Simulation summary

Q: What does r2SCAN+rVV10 give for an inhibitor layer of butanethiol (bound by BuSH → C4H9S* + ½ H2) on bare Cu(110) slab (1.08 nm² cell, 0.9 molecules per nm²)?
A: The mean S–Cu bond distance between adsorbate and surface is 2.23 Å, the mean Bader charge of the largest adsorbed fragment of a molecule is -0.38 e and the Δμ per cell vs. the uninhibited surface (positive for positive end outward) is 0.24 e Å.